## C on Ga's site with added H near the interface of Al2O3 on GaN(0001), 3.3 Å into the GaN from interface 1, the Ga face, (0001), of GaN against Al2O3
HSE06 results
remark: one site in one model; not checked against measurements
E_bind(H) w.r.t. H_i 5.1 Å into GaN, positive if bound, EF at CBM(GaN): 2.93 eV